DFT results

At the WC level, MoZrCN (space group R3m) shows a density of states N(E) averaged over approximately E_F ± 0.2 eV of 0.385 states/eV per atom and a mean Fermi velocity ⟨v_F⟩ of 4.847 10⁵ m/s.

According to r²SCAN, AgMn₂Hf₃ (space group P4/mmm) (pressurized to 10 GPa) has a density of states N(E) averaged over approximately E_F ± 0.2 eV of 0.589 states/eV per atom.